Calculated properties

1. CrMo₃N₄ (space group P-3m1), In_{Cr}, 1/4 substitution: PBE unit-cell parameter a 2.863 Å, lattice constant c 11.27 Å, average of the 6 shortest interatomic distances from the doping site 2.254 Å
2. AgLi₄Cl₅ (space group R-3m): PBE unit-cell parameter a 3.692 Å, lattice constant c 46.10 Å
3. NbTeSe, sheet: LDA unit-cell parameter a 3.479 Å, average nearest-neighbor distance 2.631 Å, separation of the outermost nuclei along the surface normal 3.490 Å, average nearest-neighbor distance around Te (CN = 3) 2.761 Å
4. ordered Ge₀.₇₅Sn₀.₂₅ (space group P3m1): r2SCAN unit-cell parameter a 4.162 Å, lattice constant c 6.885 Å, density ρ 5.412 g/cm3, average nearest-neighbor distance 2.515 Å, minimum interatomic distance excluding H atoms 2.471 Å
5. ordered WS₁.₅Se₀.₅ (space group R3m): r2SCAN+D3(BJ) unit-cell parameter a 3.202 Å, lattice constant c 37.66 Å
6. inverse perovskite PbSr₃O, Cl_{O}, 1/7 substitution: PBE unit-cell parameter a 5.275 Å, average of the 6 shortest interatomic distances from the doping site 2.872 Å, change in average atomic volume 4.173 %
7. Nb₃Ti₇Si₆ (space group P-62m), Ta_{Ti} (8-fold site), x_Ta = 7.14%: r2SCAN unit-cell parameter a 7.491 Å, lattice constant c 5.116 Å, average of the 8 shortest interatomic distances from the doping site 2.633 Å, change in average atomic volume 0.431 %
8. Al₈MoTi₃ (space group Imm2): PBEsol unit-cell parameter a 3.901 Å, b 3.923 Å, lattice constant c 24.08 Å